First-principles data

We ran optB88-vdW on orthorhombic Hf3Zr6N(010) surface in Cmc21 (8.4 Å thin film) and found that its work function is 3.8 eV.
We ran DFT-PBEsol on orthorhombic TaW3Mo8(001) surface in Immm (4.7 Å thin film) and found that its work function is 4.1 eV.
When the (10-10) surface of Pt2Pd7 in P-62m (13.1 Å film) is calculated with DFT-r2SCAN, the work function is 5.4 eV.
We ran DFT-r2SCAN on tetragonal HfNb2VC4(100) surface in I4/mmm (4.4 Å thin film) and found that its work function is 3.2 eV.
We ran DFT-PBEsol on L21 ScPd2Al(110) surface (6.7 Å thin film) and found that its work function is 4.1 eV.
When the (111) surface of PuRh3 in Pm-3m (4.5 Å film) is calculated with DFT (LDA), the work function is 4.3 eV.
When orthorhombic BaMgSi(010) surface in Pnma (4.8 Å thin film) is calculated with DFT-PBEsol (remark: doubtful), the work function is 1.9 eV.
When rhombohedral Au2Sn3(10-11) surface in R-3c (8.8 Å thin film) is calculated with DFT-HSE06, the work function is 4.3 eV.
When a (100) film of LaAg2Zn2 (about 8 Å thick (on the ordered crystal's own axes), with Cu for the outermost Ag) is calculated with DFT-HSE06, the work function is 3.4 eV.
We ran DFT-PBEsol on the (010) surface of RuCoCu2Al5 in Imm2 (12.3 Å film) and found that its work function is 4.3 eV.
We ran BEEF-vdW on a (100)-oriented slab of YPd2Ga (approximately 7 Å thick) and found that its work function is 4.5 eV.
When trigonal GePbC(11-20) surface in P-3m1 (7.7 Å thin film) is calculated with DFT-PBEsol, the work function is 4.3 eV.
We ran DFT (LDA) on the (110) surface of Ba3Ga2Si4 in C2/m (7.9 Å film) and found that its work function is 3.4 eV.
When tetragonal SrCa2Zn3(110) surface in P4/mmm (10.4 Å thin film) is calculated with DFT-HSE06, the work function is 3.0 eV.
We ran DFT-r2SCAN on a (11-20)-oriented slab of In2CoNiSb2 (film thickness ~9 Å, {110}-oriented with respect to the parent cubic axes, Cu in place of the outermost Co) (remark: doubtful) and found that its work function is 4.4 eV.
We ran HISS on the (100) surface of TiRhPtZn in I-4m2 (4.0 Å film) (remark: doubtful) and found that its work function is 4.7 eV.